Computed values

compound & symmetry & functional & remark & density of states N(E) averaged over approximately E$_F$ ± 0.4 eV [states/eV per atom] \\
\hline
tetragonal Al$_3$Ti$_5$ & I4/mcm & GAM & doubtful: the average over energy may be far from the value at the Fermi level itself, and can even change the other way & 1.192 \\